Calculated properties

## amorphous SiO2 surface with an OH density of 4.1 nm⁻², reaction O-H* + MoO2Br2 → O-MoO2Br* + HBr at a full inhibitor layer of bis(dimethylamino)dimethylsilane (bound by SiMe2(NMe2)2 + H* → SiC4H12N* + C2H7N; 2.1 per nm²), 1.45 nm² surface unit cell, gas-phase pressure of 10 Pa
transition-state theory on HSE06-D3(BJ)//r²SCAN+rVV10 results
remark: not checked against measurements; an unconfirmed saddle; one patch of a glass that a learned potential made; the slab has a lower form; with estimated vibrations
log10 of net reaction events per site per second at 250 °C, disregarding competing reactions: -1.0
log10 of net reaction events per site per second at 400 °C, disregarding competing reactions: -1.1
log10 of net reaction events per site per second at 550 °C, disregarding competing reactions: -1.0